PET-OMAD-S (machine-learned potential) gives Cd5S3SeTe2Zn [Cm] (-3% biaxial strain in the (010) plane) an E_strained − E_unstrained of 10.85 meV atom⁻¹ and an avg. in-plane stress (+ = tension) of -2.016 GPa. PET-MAD-S 1.6+D3(BJ) (machine-learned potential) predicts that As2Mg4NaP [P4/mmm] (remark: doubtful: the cell is unstable against strain in DFT) has an elastic stiffness c11 of 98.58 GPa, an elastic stiffness c12 of 14.54 GPa, an elastic stiffness c13 of 6.94 GPa, an elastic stiffness c33 of 62.99 GPa and an elastic stiffness c44 of -11.85 GPa. PET-MAD-S 1.6 (machine-learned potential) gives PSiTa [P4/nmm] a lowest zone-centre optic mode frequency (negative when imaginary) of 106.2 cm⁻¹. hybrid DFT (HSE06) predicts that AgPd2Sn [P4/mmm] (on the lattice of Au2AgSn) has a density of states within about 0.2 eV of the Fermi energy of 0.297 states/eV per atom. SevenNet-0 (machine-learned potential) gives Mn2FeSn3 [Cmmm] a lowest zone-centre optic mode frequency (negative when imaginary) of 54.29 cm⁻¹. hybrid DFT (HSE06) gives In2Ni2Sr [I4/mmm] a calculated band gap of 0.0 eV. DFT (r2SCAN) gives K2InBiCl6 [R3] (+3.38% shear strain between [11-20] and [0001]) a calculated E_g (direct) of 2.639 eV. r²SCAN+SOC gives AgGeS2Se [C2/m] (remark: doubtful: it includes the strain energy of another functional's geometry) a ΔE_f of -0.2 eV/atom.